DFT results

- ScNbB3 (Cmcm, #63): DFT (PBEsol) heat of formation -0.87 eV atom⁻¹
- Sc2TiSnN (P4/mmm, #123): hybrid DFT (HSE06) mean density of states in a window of roughly ±0.4 eV centred on EF 0.643 states/eV per atom, VRH shear modulus G 71.76 GPa, aggregate Young's modulus Y (VRH) 181.4 GPa, elastic stiffness c11 197.6 GPa, elastic stiffness c12 70.04 GPa, elastic stiffness c13 85.13 GPa
- SrTiN2(100) (P4/nmm, #129), 17.3 Å thin film: DFT-LDA EA 2.73 eV
- RbAgI2 (I-4m2, #119), neutral Ag_i defect, 36-atom supercell: hybrid DFT (HSE06) calculated largest spacing between adjacent energy levels near the Fermi level 2.398 eV, max. atomic spin moment ms 0.163 μ_B
- SrPbSe2(110) (P4/mmm, #123), 12.3 Å thin film: DFT-LDA EA 3.28 eV
- Ca2BiAs (P4/mmm, #123): PET-OMat-S (machine-learned potential) lowest ω_opt(Γ) (< 0 if imaginary) 43.51 1/cm
- ScPdZn4 (F-43m, #216), neutral Pd_Sc defect, 24-atom supercell: DFT (r2SCAN) average outward displacement of the defect's nearest neighbors -0.016 Å, maximum displacement of a host atom from its unrelaxed position 0.133 Å
- W2N3 (P63/mmc), Br substituting for N (3-fold site), 1 in 24: HSE06+D3(BJ) mean density of states in a window of roughly ±0.4 eV centred on EF 0.217 states/eV per atom
- BaSr2Zn4 (Immm): DFT (r2SCAN) a 4.482 Å, lattice parameter b 4.606 Å, c lattice constant 20.39 Å, crystallographic density Dx 4.529 g/cm³, nearest-neighbor distance averaged over all atoms 2.958 Å, minimum nearest-neighbour distance 2.662 Å
- bixbyite lanthanum oxide, W_La defect (site 1 of 2), on 1 of 16 sublattice sites: hybrid DFT (HSE06) (remark: doubtful: it includes the strain energy of another functional's geometry) ΔE_sub 6.95 eV
- Zr4Zn2S(100) (C2/m, #12), 13.3 Å thin film: vdW-DF3-opt2 vacuum work function 3.94 eV
- Co2AlSi (Fm-3m), Ga substituting for Si, 1 in 8: DFT (PBEsol) ΔE_sub 0.56 eV
- NaGeP (P63mc, #186), neutral H_i defect, 24-atom supercell: hybrid DFT (HSE06) calculated largest spacing between adjacent energy levels near the Fermi level 1.179 eV, calculated E_gap (HOMO-LUMO) 0.000 eV
- CoAu2AgIn (P3m1), (11-20) surface, 6.5 Å film: DFT (r2SCAN) net spin moment 0.41 μ_B/atom
- BaSr4Au2O8 (I4/mmm, #139): hybrid DFT (HSE06) calculated electronic band gap 3.03 eV
- ScZnGaO4 (R3m, #160), P_O defect (next to 3 Sc and 1 Zn), on 1 of 16 sublattice sites: SevenNet-l3i5 (machine-learned potential) ΔE_sub 5.65 eV
- dihafnium sulfide(11-20) (P63/mmc, #194), 8.4 Å thin film: BEEF-vdW mean density of states in a window of roughly ±0.2 eV centred on EF 0.666 states/eV per atom
- HgSnSe (Cmme, #67), neutral V_Sn defect, 24 atoms per supercell, pure elements as reference: TM (remark: doubtful: it includes the strain energy of another functional's geometry) formation enthalpy 1.14 eV
- MnP-type nickel germanide(110), 7.2 Å thin film: MACE-MPA-0 (machine-learned potential) surface energy per unit area 1.35 J m-2
- HfPdCu (I4mm, #107): PET-OMat-S (machine-learned potential) bulk modulus B 148 GPa
- La5Zn2Te (I4/mcm, #140), neutral V_Zn defect, 32-atom supercell: DFT (r2SCAN) mean density of states in a window of roughly ±0.4 eV centred on EF 1.092 states/eV per atom
- BeCu2Br4 (I-42m, #121), Se_Br defect, on 1 of 20 sublattice sites: DFT (r2SCAN) M_tot per cell 1 μ_B, max. atomic spin moment ms 0.200 μ_B
- johachidolite CaAlB3O7, neutral V_Ca defect, 48 atoms per supercell, pure elements as reference: BEEF-vdW (remark: doubtful: it includes the strain energy of another functional's geometry) formation enthalpy 10.33 eV
- Nb6WMo5 (Immm, #71): BEEF-vdW (remark: doubtful: it includes the strain energy of another functional's geometry) heat of formation -0.11 eV atom⁻¹